Compound & System & Theory & Remark & Stable charge with the Fermi level at the VBM of Si0.75Ge0.25 [e] & Stable charge with the Fermi level at the CBM of Si0.75Ge0.25 [e] \\
\hline
SiO$_2$/Si$_{0.75}$Ge$_{0.25}$(110) interface with the Si$_{0.75}$Ge$_{0.25}$ strained to Si & Si dangling bond (backed by three Si, a centre of the Pb family) with added O near the interface, depth in Si$_{0.75}$Ge$_{0.25}$ = 0.8 Å, relative to interface 2 & DFT (r2SCAN) & one site in one model; shallow levels aren't counted; a lower structure may be missing; the passivant also bonds to other atoms; the defect moves or rebonds away from this site & 1 & 0.00 \\
N on Si's site near the interface of pseudomorphic Si0.75Ge0.25 on Si(001) & 0.3 Å deep in Si$_{0.75}$Ge$_{0.25}$ from interface 1, site coordinated by 1 Ge and 3 Si & HISS & one site in one model; shallow levels aren't counted & 1 & -1 \\